* Hf₂CSe MAX phase, +1.6% biaxial strain in the (0001) plane: WC electronic density of states near the Fermi level (within about 0.2 eV) 0.181 states/eV per atom
* trigonal Hg₂CdTe₃ (No. 164): HISS electronic density of states near the Fermi level (within about 0.2 eV) 0.417 states/eV per atom
* tetragonal Ag₆Si (No. 123): DFT-LDA electronic density of states near the Fermi level (within about 0.2 eV) 0.311 states/eV per atom
* tetragonal TaNbPd (No. 129): MS-B86bl electronic density of states near the Fermi level (within about 0.2 eV) 0.762 states/eV per atom
* monoclinic Sr₂Fe₂BiPN (No. 8): r2SCAN meta-GGA electronic density of states near the Fermi level (within about 0.2 eV) 0.291 states/eV per atom, spin polarization near the Fermi level 17.81 %, maximum local spin moment 2.667 μB
* rutile vanadium(IV) oxide, -1.5% uniaxial strain along [110]: r2SCAN meta-GGA electronic density of states near the Fermi level (within about 0.2 eV) 0.459 states/eV per atom, spin polarization near the Fermi level 100 %, maximum local spin moment 0.969 μB, ΔE vs. the undeformed cell 3.366 meV per atom, longitudinal stress in uniaxial tension (+) or compression (−) -7.529 GPa
* ThBi (R-3m), +2% uniaxial strain along [0001], other dimensions held: OFR2 electronic density of states near the Fermi level (within about 0.2 eV) 1.060 states/eV per atom, Fermi velocity averaged over the Fermi surface 5.487 10⁵ m/s
* cubic WCu₃ (No. 225): HSE06 hybrid DFT electronic density of states near the Fermi level (within about 0.2 eV) 0.438 states/eV per atom, Fermi velocity averaged over the Fermi surface 4.926 10⁵ m/s
* tetragonal Ta₂Se (No. 129), -3% biaxial strain in the (001) plane: TPSS electronic density of states near the Fermi level (within about 0.2 eV) 0.739 states/eV per atom
* orthorhombic Sn₅Pb₃Si₂ (No. 44), -4.5% biaxial strain in the (010) plane, other dimensions held: r2SCAN meta-GGA electronic density of states near the Fermi level (within about 0.2 eV) 0.105 states/eV per atom, ΔE vs. the undeformed cell 47.63 meV per atom, mean biaxial stress (tension positive) -5.509 GPa
* monoclinic Nb₂NiBi (No. 11): r2SCAN meta-GGA electronic density of states near the Fermi level (within about 0.2 eV) 0.810 states/eV per atom, shear modulus (VRH average) 34.23 GPa, VRH-averaged elastic modulus E 95.05 GPa, Poisson's ratio (Voigt–Reuss–Hill average) 0.388, polycrystalline longitudinal sound velocity 4.269 km s⁻¹, S-wave velocity of the polycrystalline material 1.824 km s⁻¹
* trigonal Nb₃CrAl₂Si₂ (No. 156): r2SCAN meta-GGA electronic density of states near the Fermi level (within about 0.2 eV) 0.599 states/eV per atom, shear modulus (VRH average) 59.47 GPa, VRH-averaged elastic modulus E 155.8 GPa, elastic stiffness constant C11 172.9 GPa, elastic stiffness constant C12 99.55 GPa, elastic stiffness constant C13 125.3 GPa
* orthorhombic Au₄Mg₃ (No. 71): HSEsol electronic density of states near the Fermi level (within about 0.2 eV) 0.255 states/eV per atom
* FeB-type zirconium monogermanide, at 8 GPa: GGA-PBEsol electronic density of states near the Fermi level (within about 0.2 eV) 0.223 states/eV per atom
* monoclinic Co₃PdGe₄ (No. 12): HSE06 hybrid DFT electronic density of states near the Fermi level (within about 0.2 eV) 0.237 states/eV per atom
* tetragonal CaMg₂Au₂ (No. 139), on the lattice of BaMg2Au2: PBEsol+U+SOC electronic density of states near the Fermi level (within about 0.2 eV) 0.432 states/eV per atom
* orthorhombic titanium monosilicide (No. 65): r2SCAN meta-GGA electronic density of states near the Fermi level (within about 0.2 eV) 0.512 states/eV per atom, Fermi velocity averaged over the Fermi surface 4.608 10⁵ m/s
* Bi2O2Te (I4/mmm): DFT-LDA electronic density of states near the Fermi level (within about 0.2 eV) 0.068 states/eV per atom
* monoclinic Ga₂Al₂NSb₃ (No. 8): r²SCAN+SOC electronic density of states near the Fermi level (within about 0.2 eV) 0.119 states/eV per atom
* orthorhombic HfNiGa₂ (No. 63): GGA-PBEsol electronic density of states near the Fermi level (within about 0.2 eV) 0.449 states/eV per atom, shear modulus (VRH average) 76.40 GPa, VRH-averaged elastic modulus E 196.2 GPa, Poisson's ratio (Voigt–Reuss–Hill average) 0.284, polycrystalline longitudinal sound velocity 4.900 km s⁻¹, S-wave velocity of the polycrystalline material 2.689 km s⁻¹
* orthorhombic La₄Ag₅Au (No. 38): PBEsol+D3(BJ) electronic density of states near the Fermi level (within about 0.2 eV) 0.884 states/eV per atom
* tetragonal WPdNi₆ (No. 123): GGA-PBEsol electronic density of states near the Fermi level (within about 0.2 eV) 0.864 states/eV per atom
* rhombohedral Ta₃WB₃ (No. 160), +2.25% uniaxial strain along [0001], other dimensions held: MS1 electronic density of states near the Fermi level (within about 0.2 eV) 0.419 states/eV per atom
* orthorhombic Ge₅Si₄C (No. 44), -1.5% biaxial strain in the (001) plane: GGA-PBEsol electronic density of states near the Fermi level (within about 0.2 eV) 0.099 states/eV per atom, ΔE vs. the undeformed cell 4.499 meV per atom, mean biaxial stress (tension positive) -2.518 GPa